r2SCAN+rVV10 gives C14H14Cl2HgN2O (space group P-1) an energy of formation of -0.14 eV per atom.

r2SCAN+rVV10 predicts that NaAgTe₂Se₄ (space group I4̄2m, No. 121) has an energy of formation of -0.23 eV per atom.